Computed values

| formula | case | theory | remark | projectile depth position (t = 0.8 fs) [Å] | projectile depth position (t = 5 fs) [Å] | projectile depth position (t = 9.3 fs) [Å] | projectile depth position (t = 13.2 fs) [Å] | projectile depth position (t = 14.4 fs) [Å] | projectile depth position (t = 20.9 fs) [Å] |
|---|---|---|---|---|---|---|---|---|---|
| initially clean Si(100)-p(2×2) buckled-dimer surface with F at a coverage of 13.5 × 10¹⁴ cm⁻² | one impact of a neutral 25 eV Ne atom, normally incident, aimed 0.72 Å from F at height 1.0 Å and 1.81 Å from Si at depth 0.2 Å, substrate temperature 0 K, depths relative to the highest substrate atom, negative above it | r²SCAN molecular dynamics | one trajectory, not a mean | -3.70 | -3.05 | -2.40 | -1.90 | -1.78 | -1.36 |